DFT results

intermetallic TaNb2Mn (Immm); MACE-MPA-0 (machine-learned potential) (remark: without LO-TO splitting); highest-frequency Γ mode without LO–TO splitting: 262 cm^-1
MgZn5S3Se3 (P3m1), +2.4% biaxial strain parallel to (0001), zero out-of-plane strain; r2SCAN (remark: without LO-TO splitting); highest-frequency Γ mode without LO–TO splitting: 347 cm^-1
Y3C2 (yttrium carbide) (R-3m); r2SCAN+D3(BJ); ΔH_f: -0.49 eV per atom
epsilon-InSe; PET-OMAD-S+D3(BJ) (machine-learned potential); frequency of the lowest Γ-point optical mode (negative values denote imaginary frequencies): 24.01 cm^-1
intermetallic Cu3Sn (P6_3/mmc), +2% biaxial strain parallel to (0001), zero out-of-plane strain; HSE06; frequency of the lowest Γ-point optical mode (negative values denote imaginary frequencies): 79.78 cm^-1
Ca5As7P (Cm); PET-OMAD-S+D3(BJ) (machine-learned potential); ΔH_f: -0.87 eV per atom
intermetallic MgTi2Pt2 (Immm), at the lattice parameters of MgSc2Pt2; WC; magnetic moment per atom: 0.20 Bohr magnetons per atom
intermetallic HfZnNiAl (F-43m); SevenNet-l3i5 (machine-learned potential) (remark: without LO-TO splitting); highest-frequency Γ mode without LO–TO splitting: 251 cm^-1